{"compound": "Bi2AgNi (01-11)", "space_group": "P-3m1, #164", "system": "spin-unpolarized", "method": "r2SCAN+rVV10", "WF [eV]": 4.3}
{"compound": "Zn2PdLi6 (10-11)", "space_group": "R-3m, #166", "method": "DFT-r2SCAN", "WF [eV]": 2.9}
{"compound": "Co2CaGeN (110)", "space_group": "Cmcm, #63", "method": "DFT-r2SCAN", "WF [eV]": 2.8}
{"compound": "Fe3Al2Ge", "space_group": "P63/mmc", "system": "(10-10) surface", "method": "DFT-r2SCAN", "WF [eV]": 4.6}